r2SCAN+rVV10 run on TiMo2NbC2 [Pm] finished: electronic density of states near the Fermi level (within about 0.2 eV) = 0.405 states/eV per atom
HSE run on AgAuSn8 [C222], biaxial ε_∥ = -2%, (100) plane finished: average volume per atom = 25.0 Å³ per atom
MACE-MPA-0 (machine-learned potential) run on CaAu2AgZn2 [P-3m1], biaxial ε_∥ = -3%, (0001) plane (remark: without LO-TO splitting) finished: highest Γ-point phonon frequency = 181 cm⁻¹
rev-vdW-DF2 run on Cd3In3P3SeS2 [Cm] finished: directionally averaged hole effective mass (harmonic mean) = 0.106 m_0, ΔH_mix relative to CdInPS (R3m) and CdInPSe (R3m) = 0.111 meV atom⁻¹
r²SCAN run on Lu3HfPd4 [Cm], uniaxially strained by +0.8% along [001] finished: average volume per atom = 20.2 Å³ per atom
GW (G0W0 from r2SCAN) run on KMgSb [P4/nmm] finished: calculated minimum direct energy gap = 2.402 eV
SCAN run on SnCd2Zn2Te5 [R3m] (remark: doubtful: it includes the strain energy of another functional's geometry) finished: ΔE_f = -0.33 eV/atom
MS1 run on CaRh2O6 [P-31m] finished: net magnetization = 0.44 μ_B/atom
GGA-PBEsol run on Ga5PAs3Sb [Imm2] finished: transverse wave speed c_T in a polycrystalline solid = 2.823 km s⁻¹, θ_D from elastic constants = 326.9 K
HSEsol run on Y3Sc5O4 [C2] finished: average volume per atom = 16.8 Å³ per atom
MACE-MPA-0 (machine-learned potential) run on KMg2Cd2P3 [R-3m] finished: average volume per atom = 24.0 Å³ per atom
r²SCAN run on SrAl2TiO6 [R-3] (remark: doubtful) finished: conduction-band effective mass = 2.67 m_0
r²SCAN run on AlW2C2 [Immm] finished: electronic density of states near the Fermi level (within about 0.2 eV) = 0.299 states/eV per atom
PBEsol+DMFT run on NbRu2 [Fd-3m] finished: maximum long-time d-shell magnetic moment in the paramagnetic phase = 0.138 Bohr magnetons, maximum short-time (τ = 0) d-shell moment = 1.752 Bohr magnetons, quasiparticle mass renormalisation = 1.192
GFN1-xTB (tight binding) run on In4AsP3 [Pm-3m], +2% uniaxial strain along [110], other dimensions held finished: lowest zone-center optical phonon frequency (negative if imaginary) = 29.91 cm⁻¹
GGA-PBEsol run on Zr4CN3 [R-3m] (remark: without LO-TO splitting) finished: highest Γ-point phonon frequency = 602 cm⁻¹